Q: What does r²SCAN ΔSCF on r²SCAN+rVV10 geometries give for a surface Ni atom (bonded to 4 Si, and to Cl of the adsorbate; 0.2 Å above the adsorbate-free surface's top heavy atom; one of 2 alike) beside intact adsorbed SiMeCl3 on clean (010)-oriented NiSi surface (Pnma convention, b shorter than a and c) (coverage = 0.89/nm2) (remark: its lab check passed, but had no case like this; the thin slab distorts; the surface is metastable, as it has a lower form; its calibration, in a metal, may not carry over; at best metastable, as a reacted form is lower)?
A: The Ni 2p3/2 binding energy (referenced to the Fermi level, calibrated to one measured line) is 852.85 eV.

Task: estimate the RPBE ΔSCF on r²SCAN+rVV10 geometries result for a surface Ni atom (bonded to 6 Al and 4 Ni, and to Cl of the adsorbate; 0.2 Å below the adsorbate-free surface's top heavy atom; one of 2 alike) beside reacted SnCl4 (split into Cl3Sn (on Al and Ni) and Cl (on Al and Ni)) on bare NiAl(110) (coverage 1.08 per nm²) (remark: its lab check passed, but had no case like this; other products may be lower).
Answer: Ni 2p3/2 binding energy (referenced to the Fermi level, calibrated to one measured line) 852.45 eV and Ni 2p3/2 binding energy shift relative to the substrate peak -0.43 eV